Calculated properties

DFT-r2SCAN predicts that the N interstitial complexed with the H interstitial in m-HfO2 (spin magnetic moments of 0 and 1 μB in charge states 0 and -1, respectively) (remark: one charge is never the lowest (negative U)) has a generalized coordinate change ΔQ, charge states 0/-1 of 3.96 amu^½ Å and a largest single-atom relaxation between charge states 0 and -1 of 0.41 Å.